crystal	system	functional	remark	result
reaction SiCl2N(CH3)2* → SiClN(CH3)2* + Cl* on Si-terminated ZrSi2(021) (axes c < a < b)	-	r2SCAN+rVV10//rev-vdW-DF2	not checked against measurements	reaction energy for separately adsorbed reactants and products -0.64 eV
Si3N4 with an amorphous structure	reaction Si-N + HCl → Si-Cl + H-N of one molecule with one Si-N bond, for one representative 1.65 Å Si–N bond, attacked Si coordinated by 4 N, leaving N by 2 Si, Si–N–Si angle 129°	rev-vdW-DF2 on r2SCAN+rVV10 geometries	the same calculation in r2SCAN+rVV10 missed its lab check on reaction energies; a learned potential made the glass; other bonds change too; the molecule splits at another bond first; the attacked bond doesn't fully break	energy of reaction from the separated gas molecule and glass, negative when energetically favored 1.74 eV